With r2SCAN+rVV10, we obtain for the nickel vanadium telluride NiVTe2 (space group No. 53) a lead of the lowest order, collinear or not, over parallel spins of 48 meV per magnetic atom. Calculations on the calcium manganese oxide Ca2Mn3O8 (space group No. 12) with DFT-r2SCAN yield a lead of the lowest order, collinear or not, over parallel spins of 11 meV per magnetic atom.